| Crystal | Case | Theory | min. d(S–In), adsorbate S to surface In [Å] | Largest S-H bond length change upon adsorption [Å] |
|---|---|---|---|---|
| H2S adsorbed on bare InAs(110) | coverage 0.64 per nm², intact | r2SCAN+rVV10 | 2.77 | 0.024 |